Calculated properties

Formula & Case & Method & Remark & Lower limit of log10 of the uptake rate on Ru(0001) over that on SiO2 (350 °C) & Upper limit of log10 of the uptake rate on Ru(0001) over that on SiO2 (350 °C) \\
\hline
clean (0001) surface of ruthenium in comparison with amorphous SiO$_{2}$ bearing 4.1 OH per square nanometer & initial uptake of RuO4 after the inhibitor butyl(dimethylamino)dimethylsilane (100 Pa; a full layer wherever it stays), precursor pressure of 10 Pa & transition-state theory on rev-vdW-DF2//r²SCAN+rVV10 (no better than guessing on published processes) & this method missed its lab check on sticking probabilities; first steps on ideal surfaces, not a film's selectivity; one patch of a glass that a learned potential made; the limits are for a further step that takes 1 s or no time; the slab has a lower form; this approach missed its lab check on selectivity; uptake on Ru(0001) may be too high; uptake on SiO2 may be too high & 6.7 & 9.7 \\